First-principles data

- Y2NpO6 (#136): r²SCAN shifted to the HSE06 gap index of refraction at 589 nm for light polarized perpendicular to the c-axis 2.05, refractive index along the c axis at 589 nm 2.16
- manganese selenite (MnSeO3) (#62): r²SCAN+U shifted to the HSE06 gap refractive index na at 589 nm 1.93, refractive index at 589 nm for light polarized along b 2.08, refractive index along the c axis at 589 nm 2.07
- Cs2Hg3Ge2S8 (#2): r²SCAN+rVV10 shifted to the HSE06 gap refractive index at 589 nm at 45° to the c axis 2.32, refractive index at 589 nm in a direction 28° from the a axis 2.43, refractive index n at 54° from [010] (λ = 589 nm) 2.45
- Zn3(AsO4)2·8H2O (C2/m): r²SCAN+rVV10 shifted to the HSE06 gap refractive index at 589 nm in a direction 17° from the a axis 1.65, refractive index at 589 nm for light polarized along b 1.67, refractive index at 589 nm at 32° to the c axis 1.68; vs experiment: refractive index = 1.638 (koettigite, at 589 nm)